Computed values

r2SCAN+U run on InCrSbO₆ [P4₂nm] finished: absolute value of the spin moment μS at the Cr site (SOC included) = 1.78 Bohr magnetons, total ms (with SOC) = 2.00 μB per formula unit
r2SCAN+U+rVV10 run on Fr₂NiO₂ [I4/mmm] finished: basal-plane hole effective mass = 16 mₑ, hole effective mass along the c axis = 12 mₑ
r²SCAN run on La₂H₅ [I4₁/amd] finished: La 5d projected DOS at the Fermi level (states/eV per La atom) = 0.45, La 4f projected DOS at the Fermi level (states/eV per La atom) = 0.083, H 1s projected DOS at the Fermi level (states/eV per H atom) = 0.007
r²SCAN run on Au₂TiGa [Fm-3m] finished: density of states at the Fermi level with spin-orbit coupling = 0.43 per eV per atom
r²SCAN run on LiAmSe2 [R-3m] finished: ε2^inter(0.5 eV) = 9.9, ε2^inter(0.75 eV) = 6.4, ε2^inter(1 eV) = 1.8, ε2^inter(1.25 eV) = 0.72, ε2^inter(1.5 eV) = 0.31, ε2^inter(2 eV) = 3.4
r2SCAN+rVV10 run on C₅H₁₁Cl₂N₃ [P2₁] finished: E_hull = 139 meV atom⁻¹, cohesive energy Ec = 4.20 eV/atom, density ρ = 1.49 g/cm3
r2SCAN+U run on Li₂Mn₃F₈ [P-1] finished: μ_0M_s = 0.38 T
r²SCAN run on CaZnSbH [P3m1] finished: calculated band-gap energy = 1.35 eV
r2SCAN+U run on AgV₂(P₂O₇)₂ [P-1] finished: mean Bader charge on silver atoms = 0.77 e, mean Bader charge on vanadium atoms = 2.22 e, mean Bader charge on phosphorus atoms = 3.89 e, mean Bader charge on oxygen atoms = -1.48 e
HSE run on KGd2AgS4 [Cmcm] finished: calculated band-gap energy = 2.24 eV
r2SCAN+rVV10 run on BaSrAs6 [Cm] finished: mean Bader charge on barium atoms = 1.31 e, mean Bader charge on strontium atoms = 1.45 e, mean Bader charge on arsenic atoms = -0.46 e
r²SCAN run on Ca₁₃Rh₂ [P-1] finished: formation energy = -0.17 eV/atom
r²SCAN run on La₂PtZn₃Al₄ [P-4m2] finished: electric field gradient Vzz at La = 3.81 ×10²¹ V/m², asymmetry parameter η of the La EFG tensor = 0.87, absolute value of the nuclear quadrupole coupling constant of lanthanum = 19.0 MHz, frequency of the uppermost La NQR line = 3.73 MHz
r2SCAN shifted to the HSE06 gap run on CaCu₂F₉ [P321] finished: ordinary index no at 589 nm (E ⊥ c) = 1.87, refractive index at 589 nm for light polarized along c = 2.08
r²SCAN run on TlPu₂F₈ [C2/m] finished: absolute value of the spin moment μS at the Pu site (SOC included) = 3.86 Bohr magnetons, total ms (with SOC) = 8.68 μB per formula unit
r2SCAN+rVV10 shifted to the HSE06 gap run on Cs₂CrRhS₄ [C2/c] finished: RI at 589 nm (18° from the c axis) = 2.20, 589 nm refractive index along an indicatrix axis inclined at 46° to a = 2.41, index of refraction at 8° to the b-axis for a wavelength of 589 nm = 3.89